Calculated properties

Task: estimate the RPBE//r²SCAN+rVV10 result for the etch reaction CuCl2(s) + 2 PF3(g) → CuCl2(PF3)2(g) of CuCl2 (bulk) [C2/m] (remark: only r2SCAN+rVV10 has a lab check's verdict).
Answer: ΔE_rxn per atom removed (overall reaction) 0.20 eV

Q: What does ωB97M-V//r²SCAN+rVV10 give for the etch reaction SrF2(s) + 2 CF3COOH(g) → Sr(CF3COO)2(g) + 2 HF(g) of bulk SrF2 [Fm-3m] (remark: only r2SCAN+rVV10 has a lab check's verdict)?
A: The ΔE_rxn per atom removed (overall reaction) is 3.46 eV.

Q: What does RPBE//r²SCAN+rVV10 give for the reaction Zr* + 4 F* + HI(g) → Zr vacancy + ZrF3I(g) + HF(g) at a top Zr atom (originally bonded to 6 F) on a-ZrF4 (simulation cell with a 1.39 nm² cross-section parallel to the surface) (remark: r2SCAN+rVV10 missed its lab check on which materials etch; one site of one small amorphous model)?
A: The ΔE_rxn per atom removed (overall reaction) is 1.69 eV.

Task: estimate the RPBE//r²SCAN+rVV10 result for the reaction Hf* + 4 F* + 4 H2O(g) → Hf vacancy + Hf(OH)4(g) + 4 HF(g) at a top Hf atom (originally bonded to 6 F) on HfF4(100) (1.52 nm² cell) (remark: r2SCAN+rVV10 missed its lab check on which materials etch).
Answer: ΔE_rxn per atom removed (overall reaction) 3.19 eV

Task: estimate the HSE06-D3(BJ)//r²SCAN+rVV10 result for the etch reaction ScF3(s) + DME(g) → ScF3(DME)(g) (DME = 1,2-dimethoxyethane) of ScF3 (bulk) [Pm-3m] (remark: only r2SCAN+rVV10 has a lab check's verdict).
Answer: ΔE_rxn per atom removed (overall reaction) 1.86 eV

Q: What does HSE06-D3(BJ)//r²SCAN+rVV10 give for the reaction Hf* + 4 F* + 3 SiH4(g) → Hf vacancy + HfH3F(g) + 3 SiH3F(g) at a top Hf atom (originally bonded to 6 F; already out on the surface, 6.3 Å from its lattice site) on fluorinated monoclinic HfO2(-111) surface at a F coverage of 18.3 nm⁻² (rebuilt surface geometry, in-plane cell area 1.31 nm²) (remark: r2SCAN+rVV10 missed its lab check on which materials etch; the surface has many rebuilt forms, and lower ones may exist; the surface is metastable, as it has a lower form)?
A: The ΔE_rxn per atom removed (overall reaction) is 5.86 eV.

Q: What does HSE06-D3(BJ)//r²SCAN+rVV10 give for the etch reaction InF3(s) + iPrOH(g) → InF2(OiPr)(g) + HF(g) of InF3 (bulk) [R-3c] (remark: only r2SCAN+rVV10 has a lab check's verdict)?
A: The ΔE_rxn per atom removed (overall reaction) is 3.48 eV.

Q: What does RPBE//r²SCAN+rVV10 give for the reaction Al* + 3 F* + 3 CH3COOH(g) → Al vacancy + Al(CH3COO)3(g) + 3 HF(g) at a top Al atom (originally bonded to 3 O and 3 F) on (0001) surface of fluorinated α-Al2O3, 15.3 F atoms/nm² (simulation cell with a 1.37 nm² cross-section parallel to the surface) (remark: r2SCAN+rVV10 missed its lab check on which materials etch)?
A: The ΔE_rxn per atom removed (overall reaction) is 2.62 eV.

Task: estimate the r²SCAN+rVV10 result for the reaction Al* + 3 F* + en(g) → Al vacancy + AlF3(en)(g) (en = ethylenediamine) at a top Al atom (originally bonded to 6 F) on α-AlF3(01-12), six-coordinated site (simulation cell with a 1.92 nm² cross-section parallel to the surface) (remark: not checked against measurements).
Answer: ΔE_rxn per atom removed (overall reaction) 3.57 eV

Q: What does ωB97M-V//r²SCAN+rVV10 give for the reaction In* + 3 F* + 3 iPrOH(g) → In vacancy + In(OiPr)3(g) + 3 HF(g) at a top In atom (originally bonded to 3 O and 3 F) on In2O3(111) (bixbyite, Ia-3, fluorinated surface, 3.4 F/nm²) (simulation cell with a 1.78 nm² cross-section parallel to the surface) (remark: r2SCAN+rVV10 missed its lab check on which materials etch)?
A: The ΔE_rxn per atom removed (overall reaction) is 7.48 eV.

Task: estimate the r²SCAN+rVV10 result for the reaction Mn* + 2 Cl* + H(Me2amd)(g) → Mn vacancy + MnCl(Me2amd)(g) + HCl(g) (Me2amd = N,N'-dimethylacetamidinate) at a top Mn atom (originally bonded to 5 Cl) on MnCl2(10-14) (1.58 nm² cell) (remark: this method missed its lab check on which materials etch).
Answer: ΔE_rxn per atom removed (overall reaction) 3.19 eV

Task: estimate the RPBE//r²SCAN+rVV10 result for the reaction Sn* + 4 F* + Htfac(g) → Sn vacancy + SnF3(tfac)(g) + HF(g) (tfac = trifluoroacetylacetonate) at a top Sn atom (originally bonded to 6 F) on (001) surface of SnF4 (simulation cell with a 1.65 nm² cross-section parallel to the surface) (remark: r2SCAN+rVV10 missed its lab check on which materials etch).
Answer: ΔE_rxn per atom removed (overall reaction) 1.51 eV